Computed values

La2MgIr2Al [Ibam] / r2SCAN / EFG asymmetry parameter η at the La site: 0.10
Ca8In2Sn [C2/m] / r2SCAN / EFG asymmetry parameter η at the In site: 0.51 / EFG tensor eigenvalue V_zz for Sn: -8.07 ×10²¹ V/m² / EFG asymmetry parameter η at the Sn site: 0.60
Na3Ni2OsO6 [C2/m] / r²SCAN+U / EFG asymmetry parameter η at the Ni site: 0.08 / EFG tensor eigenvalue V_zz for Os: 7.28 ×10²¹ V/m² / EFG asymmetry parameter η at the Os site: 0.21
Au₂GePdSr [Imm2] / r2SCAN / EFG asymmetry parameter η at the Ge site: 0.58